{"compound": "tetragonal Al1 Cu1 Pt2", "space_group": "#123", "system": "Fe substituting for Al, site fraction 1/8", "method": "DFT-r2SCAN", "density of states within about 0.4 eV of the Fermi energy [states/eV per atom]": 0.257, "near-EF spin polarization [%]": -16.83, "total spin magnetic moment of the cell [μ_B]": 4.405, "highest spin moment of any atom [μ_B]": 3.557}
{"compound": "tetragonal Ag1 Cu2", "space_group": "#139", "method": "DFT-HSE06", "density of states within about 0.4 eV of the Fermi energy [states/eV per atom]": 0.203}
{"compound": "rhombohedral O1 Sc1 Y3", "space_group": "#166", "method": "DFT-r2SCAN", "density of states within about 0.4 eV of the Fermi energy [states/eV per atom]": 1.157}
{"compound": "trigonal Cu2 In3", "space_group": "#164", "method": "EV93", "density of states within about 0.4 eV of the Fermi energy [states/eV per atom]": 0.348}
{"compound": "monoclinic C5 Hf1 Nb2 Ta2", "space_group": "#12", "method": "DFT-r2SCAN", "density of states within about 0.4 eV of the Fermi energy [states/eV per atom]": 0.273}
{"compound": "tetragonal B2 Ir5 Mg2 Ti1", "space_group": "#127", "system": "Cu substituting for Ir (4-fold site), site fraction 1/20", "method": "BEEF-vdW", "density of states within about 0.4 eV of the Fermi energy [states/eV per atom]": 0.240}
{"compound": "TiAuAl2", "space_group": "P4/mmm", "system": "neutral Al vacancy, 32-atom cell", "method": "HSE03", "density of states within about 0.4 eV of the Fermi energy [states/eV per atom]": 0.438}
{"compound": "monoclinic Co2 Ir3 Rh3 Zr8", "space_group": "#8", "method": "DFT-PBEsol", "density of states within about 0.4 eV of the Fermi energy [states/eV per atom]": 0.660, "highest zone-center phonon frequency of the computed cell [cm⁻¹]": 233.2, "mixing enthalpy with respect to Pm Zr₄Rh₃Co and Pm Zr₄Ir₃Co [meV atom⁻¹]": -9.107}
{"compound": "tetragonal Co1 Mo3 V4", "space_group": "#123", "method": "DFT-PBEsol", "density of states within about 0.4 eV of the Fermi energy [states/eV per atom]": 0.940, "near-EF spin polarization [%]": 8.25, "highest spin moment of any atom [μ_B]": 0.888}
{"compound": "trigonal Mg3 Ru1 Zn8", "space_group": "#156", "system": "neutral Mg vacancy (next to 4 Mg and 12 Zn), 36-atom supercell", "method": "DFT-r2SCAN", "density of states within about 0.4 eV of the Fermi energy [states/eV per atom]": 0.254}
{"compound": "La3CrAl3Ge2", "space_group": "P31m", "system": "neutral Ge vacancy, 27-atom cell", "method": "AM05", "density of states within about 0.4 eV of the Fermi energy [states/eV per atom]": 0.553, "near-EF spin polarization [%]": -4.98, "total spin magnetic moment of the cell [μ_B]": 8.195, "highest spin moment of any atom [μ_B]": 2.721}
{"compound": "monoclinic ordered BaPt₃Sn₀.₅Ge₀.₅", "space_group": "#12", "system": "neutral Pt self-interstitial, 30-atom supercell", "method": "DFT-PBEsol", "density of states within about 0.4 eV of the Fermi energy [states/eV per atom]": 0.391}
{"compound": "tetragonal GeP", "space_group": "#107", "system": "neutral Ge vacancy, 32-atom supercell", "method": "r²SCAN+SOC", "density of states within about 0.4 eV of the Fermi energy [states/eV per atom]": 0.245}
{"compound": "rhombohedral Hf3 N8 Ta1 Zr4", "space_group": "#166", "method": "DFT-r2SCAN", "density of states within about 0.4 eV of the Fermi energy [states/eV per atom]": 0.318}
{"compound": "tetragonal Ge2 W1", "space_group": "#139", "system": "Cu substituting for Ge, site fraction 1/18", "method": "DFT-HSE06", "density of states within about 0.4 eV of the Fermi energy [states/eV per atom]": 0.254}
{"compound": "LaCoAl6", "space_group": "P4/mmm", "system": "Ge substituting for Al (5-fold site), 1 in 24", "method": "SCAN+rVV10", "density of states within about 0.4 eV of the Fermi energy [states/eV per atom]": 0.346}
{"compound": "monoclinic S5 Sc5 Si1", "space_group": "#12", "method": "vdW-DF2", "density of states within about 0.4 eV of the Fermi energy [states/eV per atom]": 0.240}
{"compound": "gray tin (Sn)", "method": "r²SCAN+D3(BJ)", "density of states within about 0.4 eV of the Fermi energy [states/eV per atom]": 0.056}
{"compound": "beta-LiPb", "method": "DFT-PBEsol", "density of states within about 0.4 eV of the Fermi energy [states/eV per atom]": 0.328}
{"compound": "tetragonal O2 Pb1 Zr2", "space_group": "#139", "system": "neutral B interstitial defect, 25-atom supercell", "method": "DFT-HSE06", "density of states within about 0.4 eV of the Fermi energy [states/eV per atom]": 0.234}
{"compound": "NpOSe", "space_group": "P4/nmm", "system": "Cl substituting for Se, 1 in 8", "method": "DFT-r2SCAN", "remark": "doubtful", "density of states within about 0.4 eV of the Fermi energy [states/eV per atom]": 0.371, "near-EF spin polarization [%]": 97.47}
{"compound": "monoclinic Al4 Mn1 Pd2", "space_group": "#12", "method": "DFT-r2SCAN", "density of states within about 0.4 eV of the Fermi energy [states/eV per atom]": 0.359, "near-EF spin polarization [%]": -9.17, "highest spin moment of any atom [μ_B]": 3.607}
{"compound": "Zr5Pb3Se", "space_group": "P63/mcm", "method": "DFT-r2SCAN", "density of states within about 0.4 eV of the Fermi energy [states/eV per atom]": 0.474}
{"compound": "tetragonal Ir3 Ru1", "space_group": "#123", "system": "Pd substituting for Ir (next to 8 Ir and 4 Ru), site fraction 1/24", "method": "HSEsol", "density of states within about 0.4 eV of the Fermi energy [states/eV per atom]": 0.735}